Computed values

formula; symmetry; system; method; remark; result; experimental value
brookite TiO2; Pbca; -; DFT-PBE; -; longest Ti bond length in the first coordination shell 2.099 angstrom; -
InScO3; P3m1; -2.4% biaxial strain in the (11-20) plane; MACE-MPA-0 (machine-learned potential); -; "strain energy E_s 8.693 meV atom⁻¹; mean in-plane stress σ_∥ (positive = tensile) -4.872 GPa"; -
GaSb; -; sheet; DFT-HSE06; doubtful: this k-mesh is coarse for a metal; electron work function 5.30 eV; -
AsBInSb; Pmm2; external pressure of 4.5 GPa; DFT-PBEsol; -; cell volume per atom 21.1 A^3/atom; -
TlGaBi2; P4/mmm; -; DFT-PBEsol; -; formation energy 0.06 eV atom⁻¹; -
As2GeZn; Pna2_1; -; PBE+D3; doubtful: the gap is so narrow that the bands may be crossed or inverted; calculated E_g 0.04 eV; As2GeZn (I-42d): band gap = 1.15 eV
AgInCuSn; Pm; at 6 GPa; DFT-PBE; -; cell volume per atom 19.4 A^3/atom; -
O6RuSr2Ti; P4/mmm; -; DFT-PBEsol; -; "a 3.884 angstrom; lattice parameter c 7.841 angstrom; density ρ 5.899 g/cc; avg. NN distance r_NN 2.098 angstrom"; -
alpha-BeCl2; Ibam; +2% biaxial strain in the (100) plane; DFT-HSE06; -; calculated minimum direct band gap 8.124 eV; -
O4SiZn2; I4/mmm; -; DFT-PBE; doubtful; lattice parameter c 10.74 angstrom; -
ordered Hf0.25Zr0.75O2; I-42m; -; DFT-PBEsol; doubtful; hole effective mass (harmonic mean over directions) 1.651 mₑ; -
CoMoNi; I4mm; -; DFT-PBE; -; cell volume per atom 12.4 A^3/atom; -
LaLiNi; P-62m; -; PET-OMat-S (machine-learned potential); -; cell volume per atom 20.4 A^3/atom; -
ordered Sn0.5Ge0.5; P6_3mc; external pressure of 0.5 GPa; DFT-r2SCAN; -; cell volume per atom 28.5 A^3/atom; -
PdPtSi2; P21/m; -; DFT-PBE; -; density of states within about 0.2 eV of the Fermi energy 0.267 states/eV per atom; -
Al2Ga2O8Si; Cm; +0.75% equibiaxial strain in (001); MACE-MPA-0+D3(BJ) (machine-learned potential); -; "strain energy E_s 1.243 meV atom⁻¹; mean in-plane stress σ_∥ (positive = tensile) 2.609 GPa"; -
In2Tl; P6/mmm; -; revPBE; -; "density of states within about 0.2 eV of the Fermi energy 0.511 states/eV per atom; mean Fermi speed 9.729 10⁵ m/s"; -
MoNb2Se8W; Pmm2; +1% equibiaxial strain in (010); rev-vdW-DF2; -; "density of states within about 0.4 eV of the Fermi energy 0.563 states/eV per atom; strain energy E_s 2.647 meV atom⁻¹; mean in-plane stress σ_∥ (positive = tensile) 1.867 GPa"; -
Ge4In2Nb3Sb2Ta; I4mm; -; r²SCAN+rVV10; doubtful: it includes the strain energy of another functional's geometry; formation energy -0.19 eV atom⁻¹; -
AsInPTl; Pmm2; -; PBEsol+D3; -; formation energy -0.02 eV atom⁻¹; -
Al3As2Sb; I-4m2; -; DFT-PBEsol; -; formation energy -0.30 eV atom⁻¹; -
CaZn2N2; P-3m1; -; DFT-PBE; without LO-TO splitting; highest-frequency Γ mode without LO–TO splitting 441 cm⁻¹; -
ordered HgTe0.5S0.5; P-4m2; -; DFT-r2SCAN; -; calculated E_g 0.00 eV; -
Bi; P4/nmm; external pressure of 4.5 GPa; PET-OMat-S (machine-learned potential); -; min. optical phonon freq. at Γ (imag. as negative) 56.48 cm⁻¹; -